Calculated properties

phosphorus-doped oxide (PSG) with 1 P per 8 Si (Si32P4O74 cell), reaction P=O + HCl → P(Cl)-OH of one molecule with one P=O bond, one reaction site chosen for a low transition state: 1.45 Å double bond, attacked P 4-fold coordinated by O, doubly bonded O coordinated to 1 P by transition-state theory on r2SCAN+rVV10 (remark: not checked against measurements; the glass is a bond-switching model; the highest of 2 saddles; no tunnelling or back reaction) -> log₁₀ A (pre-exponential factor A in s⁻¹, with zero-point correction, 25 °C) 11.2, log10 rate coefficient (s⁻¹, molecule already at the bond, 400 °C) 3.4, log10 of the reaction rate per bond in s⁻¹ at 400 °C, in equilibrium with the gas at 1 bar -1.5, log₁₀ A (pre-exponential factor A in s⁻¹, with zero-point correction, 400 °C) 11.7, log10 rate coefficient (s⁻¹, molecule already at the bond, 900 °C) 7.1, log10 of the reaction rate per bond in s⁻¹ at 900 °C, in equilibrium with the gas at 1 bar 1.2
GeSe2 in the amorphous state, reaction Ge-Se + H2O → Ge-OH + H-Se of one molecule with one Ge-Se bond, site selected as typical, Ge–Se distance 2.4 Å, first shell of 4 Se for the attacked Ge and 2 Ge for the leaving Se, Ge–Se–Ge = 101° by transition-state theory on r2SCAN+rVV10 (remark: not checked against measurements; a learned potential made the glass; the highest of 2 saddles; no tunnelling or back reaction) -> log₁₀ A (pre-exponential factor A in s⁻¹, with zero-point correction, 25 °C) 11.1, log10 rate coefficient (s⁻¹, molecule already at the bond, 400 °C) 0.5, log10 of the reaction rate per bond in s⁻¹ at 400 °C, in equilibrium with the gas at 1 bar -2.8, log₁₀ A (pre-exponential factor A in s⁻¹, with zero-point correction, 400 °C) 10.9, log10 rate coefficient (s⁻¹, molecule already at the bond, 900 °C) 4.8, log10 of the reaction rate per bond in s⁻¹ at 900 °C, in equilibrium with the gas at 1 bar 0.7
densified vitreous SiO2, reaction Si-O + HCl → Si-Cl + H-O of one molecule with one Si-O bond, site selected as typical, Si–O distance 1.62 Å, first shell of 4 O for the attacked Si and 2 Si for the leaving O, Si–O–Si = 137° by transition-state theory on r2SCAN+rVV10 (remark: not checked against measurements; the glass is a bond-switching model; the highest of 2 saddles; rough, as the saddle's unstable mode wasn't resolved; no tunnelling or back reaction) -> log₁₀ A (pre-exponential factor A in s⁻¹, with zero-point correction, 25 °C) 11.1, log10 rate coefficient (s⁻¹, molecule already at the bond, 400 °C) 2.4, log10 of the reaction rate per bond in s⁻¹ at 400 °C, in equilibrium with the gas at 1 bar -15.6, log₁₀ A (pre-exponential factor A in s⁻¹, with zero-point correction, 400 °C) 11.8, log10 rate coefficient (s⁻¹, molecule already at the bond, 900 °C) 6.6, log10 of the reaction rate per bond in s⁻¹ at 900 °C, in equilibrium with the gas at 1 bar -6.9